First-principles data

Q: What does HSE give for BSi2As [I-42d] (+0.5% biaxial strain in the (100) plane) (remark: without LO-TO splitting)?
A: The highest phonon wavenumber at q = 0 (without LO–TO splitting) is 764 cm-1.

Task: estimate the GGA-PBEsol result for rhombohedral TaV5C3 [R3] (keeping the TaNb5C3 lattice).
Answer: average DOS within approximately ±0.2 eV of the Fermi level 1.012 states/eV per atom